Calculated properties

A (0 0 1)-oriented surface of Fe$_{3}$Pt$_{4}$Ni$_{2}$ in C2/m, No. 12 (7.6 Å film) was studied in GGA-PBEsol, where its magnetic moment equals 1.36 Bohr magnetons per atom.
A (001) film of MoRu6 (about 12 Å thick ({210} on the underlying cubic axes), with Fe for the outermost Ru) was studied in LDA, where its magnetic moment equals 0.30 Bohr magnetons per atom.
Within LDA, the (001) surface of CrB4 in Pnnm (8.5 Å film) is found to have a magnetic moment of 0.09 Bohr magnetons per atom.
Within r²SCAN, a (0 1 0)-oriented surface of Y$_{2}$CrMnO$_{6}$ in P2$_{1}$/c, No. 14 (11.3 Å film) (remark: not the ground state) is found to have a magnetic moment of 0.70 Bohr magnetons per atom.